compound; case; theory; remark; result
amorphous In-Ga-Zn oxide (In:Ga:Zn = 3:2:1); "O atom (bonded to 2 In and 1 Ga; 2.84 Å from the defect) at an O vacancy holding two H (charge 0; as two H on metals; the missing O was bonded to 2 In and 1 Ga; nearest metals Ga at 2.0 Å, In at 2.0 Å, In at 2.2 Å, Ga at 3.2 Å and Ga at 3.4 Å)"; LAK on r2SCAN geometries; "such values missed their lab check; a learned potential made the glass"; ¹⁷O quadrupolar coupling constant C_Q 4.38 MHz
amorphous Ga-Zn mixed oxide with a molar Ga-to-Zn ratio of 5:1; O atom (bonded to 2 Ga and 1 Zn at 1.85 to 1.96 Å), undefected host, quenched structure no. 4; r2SCAN with semicore states; "such values missed their lab check; a learned potential made the glass"; ¹⁷O quadrupolar coupling constant C_Q -4.11 MHz
amorphous In-Ga mixed oxide with a molar In-to-Ga ratio of 3:1; "O atom (bonded to 2 In and 1 Ga; 3.25 Å from the defect) at interstitial H (charge -1; as a hydroxyl; nearest metals Ga at 2.3 Å, In at 2.4 Å, Ga at 2.6 Å, In at 2.6 Å and In at 3.4 Å)"; LAK on r2SCAN geometries; "such values missed their lab check; a learned potential made the glass; it may ionize in a larger cell; metals trap two of the electrons, and in HSE06 such forms are almost never as stable as charge +1"; ¹⁷O quadrupolar coupling constant C_Q 4.88 MHz
amorphous Ga-Zn mixed oxide with a molar Ga-to-Zn ratio of 1:1; "O atom (bonded to 1 Ga and 2 Zn; to 2 Ga and 1 Zn without the defect; 2.79 Å from the defect) at interstitial H (charge -1; as H on metal; nearest metals Ga at 1.6 Å, Ga at 2.5 Å, Zn at 2.7 Å, Ga at 2.8 Å and Zn at 3.0 Å)"; DFT (r2SCAN); "such values missed their lab check; a learned potential made the glass; usually not the lowest form at this charge; includes a lasting rearrangement of the glass"; "¹⁷O quadrupolar coupling constant C_Q -5.11 MHz; η (EFG) 0.50"
amorphous In-Ga-Zn oxide (In:Ga:Zn = 5:1:3); "O atom (bonded to 4 In; 2.62 Å from the defect) at an O vacancy (charge +2; the missing O was bonded to 3 In and 1 Zn; nearest metals Zn at 2.2 Å, In at 2.4 Å, In at 2.5 Å, In at 2.6 Å and In at 3.0 Å)"; HSE06 on r2SCAN geometries; "such values missed their lab check; a learned potential made the glass"; ¹⁷O quadrupolar coupling constant C_Q 3.31 MHz
amorphous In-Ga-Zn-O (In:Ga:Zn = 10:1:1); O atom (bonded to 3 In at 2.06 to 2.10 Å), undefected host, quenched structure no. 7; r2SCAN with semicore states; "such values missed their lab check; a learned potential made the glass"; ¹⁷O quadrupolar coupling constant C_Q 4.62 MHz
amorphous In-Ga mixed oxide with a molar In-to-Ga ratio of 2:1; "O atom (bonded to 3 In and 1 Ga; 3.37 Å from the defect) at an O vacancy (charge +2; the missing O was bonded to 3 In; nearest metals In at 2.2 Å, In at 2.3 Å, In at 2.5 Å, In at 3.4 Å and In at 3.4 Å)"; DFT (r2SCAN); "such values missed their lab check; a learned potential made the glass"; "¹⁷O quadrupolar coupling constant C_Q -3.61 MHz; η (EFG) 0.19"
amorphous In-Zn mixed oxide with a molar In-to-Zn ratio of 5:1; O atom (bonded to 2 In and 1 Zn at 1.89 to 2.15 Å), undefected host, quenched structure no. 7; r2SCAN with semicore states; "such values missed their lab check; a learned potential made the glass"; ¹⁷O quadrupolar coupling constant C_Q 5.45 MHz
amorphous In-Ga-Zn-O (In:Ga:Zn = 1:1:2); "O atom (bonded to 2 In, 1 Ga and 1 Zn; 2.97 Å from the defect) at an O vacancy (charge 0; the missing O was bonded to 1 In, 1 Ga and 2 Zn; nearest metals Zn at 1.8 Å, In at 1.9 Å, Zn at 1.9 Å, Ga at 2.5 Å and Zn at 3.4 Å)"; LAK on r2SCAN geometries; "such values missed their lab check; a learned potential made the glass"; ¹⁷O quadrupolar coupling constant C_Q 3.33 MHz
amorphous In-Ga-Zn-O (In:Ga:Zn = 1:4:1); "O atom (bonded to 1 In and 2 Ga; 2.67 Å from the defect) at an O vacancy holding one H (charge +1; as H on metal; the missing O was bonded to 1 In and 2 Ga; nearest metals Ga at 2.0 Å, In at 2.1 Å, Ga at 2.2 Å, Ga at 3.1 Å and In at 3.6 Å)"; LAK on r2SCAN geometries; "such values missed their lab check; a learned potential made the glass"; ¹⁷O quadrupolar coupling constant C_Q 4.52 MHz
amorphous In-Ga-Zn-O (In:Ga:Zn = 3:1:1); "O atom (bonded to 1 In and 2 Zn; 2.65 Å from the defect) at an O vacancy holding one H (charge -1; as H on metal; the missing O was bonded to 3 In and 1 Zn; nearest metals In at 2.0 Å, Zn at 2.2 Å, In at 2.3 Å, In at 2.3 Å and Ga at 3.0 Å)"; LAK on r2SCAN geometries; "such values missed their lab check; a learned potential made the glass; it may ionize in a larger cell; metals trap two of the electrons, and in HSE06 such forms are almost never as stable as charge +1; includes a lasting rearrangement of the glass"; ¹⁷O quadrupolar coupling constant C_Q 3.71 MHz
amorphous In-Zn mixed oxide with a molar In-to-Zn ratio of 2:1; "O atom (bonded to 3 In and 1 Zn; 2.75 Å from the defect) at an O vacancy with one H 3.8 Å away (charge -1; as H on metal; the missing O was bonded to 3 In and 1 Zn; the metals nearest to the vacant site are Zn at 1.8 Å, In at 1.8 Å, In at 2.2 Å, Zn at 2.9 Å and In at 3.2 Å)"; DFT (r2SCAN); "such values missed their lab check; a learned potential made the glass; it may ionize in a larger cell; metals trap two of the electrons, and in HSE06 such forms are almost never as stable as charge +1"; "¹⁷O quadrupolar coupling constant C_Q -1.83 MHz; η (EFG) 0.71"
amorphous Ga-Zn mixed oxide with a molar Ga-to-Zn ratio of 2:1; "O atom (bonded to 3 Ga and 1 Zn; to 2 Ga and 1 Zn without the defect; 2.60 Å from the defect) at interstitial H (charge -1; as H on metal; nearest metals Zn at 1.7 Å, Ga at 1.7 Å, Ga at 3.2 Å, Ga at 3.3 Å and Ga at 3.4 Å)"; LAK on r2SCAN geometries; "such values missed their lab check; a learned potential made the glass; usually not the lowest form at this charge; includes a lasting rearrangement of the glass"; ¹⁷O quadrupolar coupling constant C_Q -3.95 MHz
amorphous In-Ga mixed oxide with a molar In-to-Ga ratio of 1:1; "O atom (bonded to 4 In; 2.85 Å from the defect) at an O vacancy holding one H (charge -1; as H on metal; the missing O was bonded to 3 In and 1 Ga; nearest metals Ga at 1.9 Å, In at 2.4 Å, In at 2.6 Å, In at 2.7 Å and In at 3.1 Å)"; LAK on r2SCAN geometries; "such values missed their lab check; a learned potential made the glass; it may ionize in a larger cell; metals trap two of the electrons, and in HSE06 such forms are almost never as stable as charge +1; includes a lasting rearrangement of the glass"; ¹⁷O quadrupolar coupling constant C_Q -2.22 MHz
amorphous In-Ga-Zn-O (In:Ga:Zn = 4:1:1); O atom (bonded to 3 In at 2.08 Å), undefected host, quenched structure no. 7; LAK on r2SCAN geometries; "such values missed their lab check; a learned potential made the glass"; ¹⁷O quadrupolar coupling constant C_Q 5.22 MHz
amorphous Ga-Zn mixed oxide with a molar Ga-to-Zn ratio of 1:2; O atom (bonded to 2 Ga and 1 Zn at 1.86 to 2.03 Å), undefected host, quenched structure no. 6; LAK on r2SCAN geometries; "such values missed their lab check; a learned potential made the glass"; ¹⁷O quadrupolar coupling constant C_Q 5.34 MHz
amorphous In-Zn oxide (In:Zn = 1:5); O atom (bonded to 1 In and 3 Zn at 1.94 to 2.18 Å), defect-free, quenched sample 5; r2SCAN with semicore states; "such values missed their lab check; a learned potential made the glass"; ¹⁷O quadrupolar coupling constant C_Q 1.70 MHz
amorphous In-Ga-Zn-O (In:Ga:Zn = 1:2:1); "O atom (bonded to 1 In, 1 Ga and 2 Zn; 2.98 Å from the defect) at an O vacancy holding one H (charge +1; as H on metal; the missing O was bonded to 1 In, 1 Ga and 1 Zn; nearest metals Zn at 2.0 Å, Ga at 2.0 Å, In at 2.9 Å, Ga at 3.1 Å and Ga at 3.2 Å)"; HSE06 on r2SCAN geometries; "such values missed their lab check; a learned potential made the glass"; ¹⁷O quadrupolar coupling constant C_Q 3.16 MHz
reduced-density amorphous InGaZnO4 (ρ = 5.24 g cm⁻³); "O atom (bonded to 2 In and 2 Zn; 3.73 Å from the defect) at interstitial H (charge +1; as a hydroxyl; nearest metals Zn at 2.5 Å, In at 2.7 Å, Zn at 3.0 Å, Zn at 3.1 Å and Ga at 3.4 Å)"; LAK on r2SCAN geometries; "such values missed their lab check; a learned potential made the glass; includes a lasting rearrangement of the glass"; ¹⁷O quadrupolar coupling constant C_Q 1.90 MHz
amorphous In-Ga-Zn oxide (In:Ga:Zn = 1:3:2); "O atom (neighbours Ga at 1.81 Å (which has 4 O), Zn at 1.93 Å (4 O), Zn at 1.95 Å (4 O); 2.73 Å from the defect) at an O vacancy with one H 3.6 Å away (charge -1; as H on metal; the missing O was bonded to 1 Ga and 3 Zn; the metals nearest to the vacant site are Zn at 1.2 Å, Ga at 1.6 Å, Zn at 2.4 Å, Ga at 3.0 Å and Ga at 3.5 Å)"; DFT (r2SCAN); "such values missed their lab check; a learned potential made the glass; metals trap two of the electrons, and in HSE06 such forms are almost never as stable as charge +1"; "¹⁷O quadrupolar coupling constant C_Q 5.49 MHz; η (EFG) 0.16"
amorphous Ga-Zn oxide (Ga:Zn = 1:5); "O atom (bonded to 1 Ga and 2 Zn; 2.56 Å from the defect) at interstitial H (charge +1; as a hydroxyl; nearest metals Zn at 2.6 Å, Zn at 2.6 Å, Zn at 2.7 Å, Zn at 3.1 Å and Ga at 3.4 Å)"; DFT (r2SCAN); "such values missed their lab check; a learned potential made the glass; includes a lasting rearrangement of the glass"; "¹⁷O quadrupolar coupling constant C_Q -3.71 MHz; η (EFG) 0.30"
amorphous In-Ga mixed oxide with a molar In-to-Ga ratio of 1:5; "O atom (bonded to 3 Ga; 3.60 Å from the defect) at an O vacancy holding one H (charge +1; as H on metal; the missing O was bonded to 1 In and 2 Ga; nearest metals Ga at 1.7 Å, Ga at 1.8 Å, In at 2.6 Å, Ga at 3.3 Å and In at 3.7 Å)"; HSE06 on r2SCAN geometries; "such values missed their lab check; a learned potential made the glass"; ¹⁷O quadrupolar coupling constant C_Q 5.68 MHz
amorphous In-Ga-Zn-O (In:Ga:Zn = 2:1:3); "O atom (bonded to 1 In and 3 Zn; 2.62 Å from the defect) at an O vacancy holding two H (charge +2; as one H on metal and a hydroxyl; the missing O was bonded to 3 In and 1 Zn; nearest metals In at 2.1 Å, In at 2.1 Å, Zn at 2.5 Å, In at 2.6 Å and Zn at 3.2 Å)"; DFT (r2SCAN); "such values missed their lab check; a learned potential made the glass"; "¹⁷O quadrupolar coupling constant C_Q 2.59 MHz; η (EFG) 0.58"
amorphous In-Ga-Zn-O (In:Ga:Zn = 2:3:1); "O atom (bonded to 3 In and 1 Zn; 3.41 Å from the defect) at an O vacancy with one H 2.0 Å away (charge -1; as H on metal; the missing O was bonded to 1 In and 2 Ga; the metals nearest to the vacant site are In at 1.5 Å, Ga at 2.0 Å, Ga at 2.6 Å, Zn at 3.3 Å and Ga at 3.4 Å)"; DFT (r2SCAN); "such values missed their lab check; a learned potential made the glass; it may ionize in a larger cell; metals trap two of the electrons, and in HSE06 such forms are almost never as stable as charge +1"; "¹⁷O quadrupolar coupling constant C_Q 2.24 MHz; η (EFG) 0.34"